First-principles data

According to r2SCAN+rVV10, CuH10As4O16 (P-1) has an elastic stiffness constant C11 of 93.6 GPa, an elastic stiffness constant C12 of 26.7 GPa, an elastic stiffness constant C13 of 21.5 GPa, an elastic stiffness constant C22 of 69.9 GPa, an elastic stiffness constant C23 of 22.1 GPa and an elastic stiffness constant C33 of 58.6 GPa.

At the r2SCAN+U level, Cs2Zn3NpF12 (R-3m, #166) shows a volume per atom of 17 A^3/atom.

According to r2SCAN, TiPt5Sb (P4/mmm) has a formation energy from the elements of -0.7 eV atom⁻¹.

At the HSE06 level, Ta2MoS6 (C2/m) shows a calculated E_g of 0.0 eV.

According to r2SCAN, Rb2NbF7 (C2/c, #15) has an average Bader volume per Rb atom of 26.6 Å3, an average Bader volume per Nb atom of 8.4 Å3 and an average Bader volume per F atom of 15.3 Å3.

According to r2SCAN, HfMnZn4 (F-43m, #216) has a density of states at the Fermi level with spin-orbit coupling of 0.41 per eV per atom and an E_coh (SOC) of 2.67 eV atom⁻¹.

At the r2SCAN level, Hf2Co3Si4 (Pbcn, #60) shows a maximum ρλ over the transport axes of 31.8 ×10⁻¹⁶ Ω m².

At the r2SCAN+rVV10 level, CsScSe2 (R-3m) shows an effective mass of holes in the a–b plane of 0.44 m₀ and a hole effective mass along [001] of 4.5 m₀.

At the r2SCAN level, Mg2PtGe (P63/mmc) shows an interband contribution to ε_2 at 3 eV of 11 and an interband contribution to ε_2 at 5 eV of 7.9.

At the r2SCAN level, YbCo2Ge2 (I4/mmm, #139) shows an interband contribution to ε_2 at 3 eV of 12 and an interband contribution to ε_2 at 5 eV of 6.7.

At the r2SCAN level, HfZn2Al3 (Cmmm, #65) shows an average Bader volume per Hf atom of 16.5 Å3, an average Bader volume per Zn atom of 16.7 Å3 and an average Bader volume per Al atom of 15.4 Å3.

According to r2SCAN+rVV10, CsKPdTe2 (Imm2, #44) has an electric field gradient V_zz at Cs of 8.10 ×10²¹ V/m², an asymmetry parameter η of the Cs EFG tensor of 0.25, a magnitude of the Cs quadrupole coupling constant of 0.672 MHz, a highest Cs NQR frequency of 0.143 MHz, an electric field gradient V_zz at K of 1.31 ×10²¹ V/m² and an asymmetry parameter η of the K EFG tensor of 0.61.

According to r2SCAN+rVV10, BiSn3Te4 (R-3m, #166) has a Drude plasma energy ħΩ_p of 4.56 eV, a Fermi velocity v_F (rms) of 7.06 ×10⁵ m/s, a product of resistivity and mean free path of 18.2 ×10⁻¹⁶ Ω m², an ω_p,min of 3.34 eV, a max. plasma freq. of 5.06 eV and a resistivity scaling figure of merit ρλ for the best axis of 15.1 ×10⁻¹⁶ Ω m².

According to r2SCAN, Ba4AlIr2O10 (Cmc21, #36) has an effective mass of electrons of 11.00 m₀.

According to r2SCAN+rVV10 shifted to the HSE06 gap, CeBr2Cl2 (P2/c, #13) has a 589 nm refractive index along an indicatrix axis inclined at 32° to a of 2.09, a n (E ∥ b, λ = 589 nm) of 2.58 and a refractive index (589 nm, 51° from c) of 2.67.

At the r2SCAN+rVV10 level, C5H5CuN6O (P21/c, #14) shows a magnitude of the O quadrupole coupling constant of 8.52 MHz and a highest O NQR frequency of 2.46 MHz.